## intermetallic LaCuPdIn (R3m, #160)
PBEsol results
formation energy: -0.49 eV/atom

## trizinc divanadate (Zn3V2O8) (Cmce, #64)
r2SCAN+D3(BJ)-ATM results
formation energy: -2.16 eV/atom

## VTa2N3 (R32)
HSE06 results
formation energy: -1.29 eV/atom

## intermetallic TiCoRuCu (F-43m, #216)
HSE06 results
formation energy: -0.18 eV/atom

## VPt2Se4Te2 (C2/m, #12)
TPSS results
remark: doubtful: it includes the strain energy of another functional's geometry
formation energy: -0.34 eV/atom

## CdWN2 (cadmium tungsten nitride) (P6_3mc, #186)
rev-vdW-DF2 results
formation energy: -0.23 eV/atom

## VGeAs (I4mm, #107)
HSE06 results
formation energy: -0.22 eV/atom

## InB4NAs4 (R3m, #160)
PBEsol+D3(BJ) results
formation energy: -0.07 eV/atom

## Ru3HgSiGe (I4/mmm, #139)
BEEF-vdW results
formation energy: -0.09 eV/atom

## NaLiHgF6 (sodium lithium mercury fluoride) (P312, #149)
AM05 results
remark: doubtful: it includes the strain energy of another functional's geometry
formation energy: -1.72 eV/atom

## CaZnPN (P4/nmm, #129)
HSE06 results
formation energy: -0.56 eV/atom

## Sn4S5Se3 (Pm, #6)
r2SCAN+D3(BJ) results
formation energy: -0.53 eV/atom

## intermetallic TiPtAl5 (P4/mmm, #123)
PET-OMAD-S (machine-learned potential) results
formation energy: -0.52 eV/atom

## CdTl4Sb4Te (R3m, #160)
optB88-vdW results
formation energy: 0.08 eV/atom

## MgCd3S4 (magnesium cadmium sulfide) (P-43m, #215)
PBEsol results
formation energy: -0.82 eV/atom

## intermetallic Ti6Cd2Cu (Fmmm, #69)
optPBE-vdW results
formation energy: -0.05 eV/atom

## K3CrMo2O6 (potassium chromium molybdenum oxide) (C2/m, #12)
OFR2 results
remark: not the ground state; doubtful: it includes the strain energy of another functional's geometry
formation energy: -1.67 eV/atom

## Co4Pd5 (I4/mmm)
MACE-MPA-0 (machine-learned potential) results
formation energy: 0.06 eV/atom

## barium diazide (BaN6) (P2_1/m, #11)
vdW-DF results
formation energy: -0.33 eV/atom
experimental value: formation enthalpy = -5.3 kcal/mol

## Cs2Y2MgZnSe6 (Amm2)
optB88-vdW results
remark: doubtful: it includes the strain energy of another functional's geometry
formation energy: -1.70 eV/atom

## aluminium monoxycarbide (Al2CO) (I-42d, #122)
HSE06 results
remark: doubtful: it includes the strain energy of another functional's geometry
formation energy: -1.35 eV/atom

## PdAg3 (P63/mmc)
LDA results
remark: doubtful: it includes the strain energy of another functional's geometry
formation energy: -0.01 eV/atom

## CsSr2O6I (R-3, #148)
SevenNet-l3i5+D3(BJ) (machine-learned potential) results
formation energy: -1.85 eV/atom

## Ga5PBi3Sb (R3m, #160)
HSE06 results
formation energy: -0.10 eV/atom

## K6Au4BrCl (I4/mmm, #139)
r2SCAN+D4 results
remark: doubtful: it includes the strain energy of another functional's geometry
formation energy: -0.87 eV/atom

## Be3MgS2Se2 (R3m, #160)
HSE06 results
remark: doubtful: it includes the strain energy of another functional's geometry
formation energy: -1.05 eV/atom

## Nb4C2SiSn (P-6m2)
r2SCAN-L results
remark: doubtful: it includes the strain energy of another functional's geometry
formation energy: -0.52 eV/atom

## CaAg2Ge2 (calcium silver germanide) (I4/mmm, #139)
SevenNet-l3i5 (machine-learned potential) results
formation energy: -0.31 eV/atom

## intermetallic Ti3Ru (Immm, #71)
PBEsol results
formation energy: -0.41 eV/atom

## intermetallic YHfIr2Al (I-4m2, #119)
MACE-MPA-0 (machine-learned potential) results
formation energy: -0.87 eV/atom

## TaZrB4 (P6/mmm)
r²SCAN results
formation energy: -0.88 eV/atom

## intermetallic BaMgCd (P-6m2, #187)
SG4 results
formation energy: -0.16 eV/atom